{"compound": "diffusion of the pair of substitutional Zr and a vacancy on Al sites along the Σ3 (112)[1-10] symmetric tilt grain boundary in L12 Al3Sc", "method": "DFT-r2SCAN", "remark": "not checked against measurements", "migration energy along [1-10] [eV]": 2.90, "migration energy along [11-1] [eV]": 2.89, "lowest activation energy for migration along the boundary minus that in the bulk [eV]": 1.73, "migration barrier in the easiest direction minus the bulk's, plus the segregation energy [eV]": -0.77}